Q: What does HISS give for Al on the N site in wurtzite AlN (overall spin moment 2 μB when the defect charge is 0, 1 μB when it is -1) (remark: such values missed their lab check)?
A: The spectral width of the emission at T = 0 K (e⁻ capture, initial q = 0) is 0.50 eV and the spectral width of the emission at T = 0 K (h⁺ capture, initial q = -1) is 0.51 eV.

Task: estimate the HSE06 result for B on the N site in c-BN (overall spin moment 2 μB when the defect charge is 0, 1 μB when it is -1) (remark: the spin is unsure; such values missed their lab check).
Answer: spectral width of the emission at T = 0 K (e⁻ capture, initial q = 0) 0.73 eV and spectral width of the emission at T = 0 K (h⁺ capture, initial q = -1) 0.69 eV

Q: What does HISS give for N incorporated on the O sublattice in hexagonal La2O3 (M_tot = 0 μ_B at q = +7, M_tot = 1 μ_B at q = +6, metastable state at q = +6) (remark: it has rearranged away from the named sites; one charge is never the lowest (negative U); an unsure charge correction; the host also self-traps holes; such values missed their lab check)?
A: The spectral width of the emission at T = 0 K (h⁺ capture, initial q = +6) is 0.42 eV.

Q: What does HSE06 give for a pair made of Zn at a substitutional site and a Si self-interstitial in diamond cubic Si in No. 227 (overall spin moment 0 μB when the defect charge is +2, 1 μB when it is +1) (remark: it has rearranged away from the named sites; such values missed their lab check)?
A: The spectral width of the emission at T = 0 K (e⁻ capture, initial q = +2) is 0.04 eV and the spectral width of the emission at T = 0 K (h⁺ capture, initial q = +1) is 0.05 eV.

Q: What does HSE06 give for a pair made of B incorporated on the Si sublattice and Si on the N site in β-Si3N4 (at the N site with 3 Si neighbors (average distance 1.73 Å), spin moment 1 μB in the -1 charge state and 0 μB in the -2 charge state, with the -2 charge state in a metastable structure) (remark: one charge is never the lowest (negative U); the same atoms are lower as another defect; such values missed their lab check)?
A: The spectral width of the emission at T = 0 K (h⁺ capture, initial q = -2) is 0.57 eV.

Q: What does DD-r²SCAN give for a pair made of W incorporated on the Hf sublattice and H at an interstitial site in ZrHfO4 in No. 7 (M_tot = 1 μ_B at q = -2, M_tot = 0 μ_B at q = -3, metastable state at q = -2) (remark: the host also self-traps holes; such values missed their lab check)?
A: The spectral width of the emission at T = 0 K (h⁺ capture, initial q = -3) is 0.47 eV.

Task: estimate the DD-r²SCAN result for a pair made of Ba incorporated on the Hf sublattice and Ta incorporated on the Hf sublattice in m-HfO2 (overall spin moment 0 μB when the defect charge is -1, 1 μB when it is -2) (remark: the host also self-traps holes; such values missed their lab check).
Answer: spectral width of the emission at T = 0 K (h⁺ capture, initial q = -2) 0.49 eV

Q: What does DD-r²SCAN give for Os incorporated on the Ge sublattice in rutile GeO2 (overall spin moment 0 μB when the defect charge is +2, 1 μB when it is +1) (remark: a lower electronic state was found; such values missed their lab check)?
A: The spectral width of the emission at T = 0 K (e⁻ capture, initial q = +2) is 0.60 eV.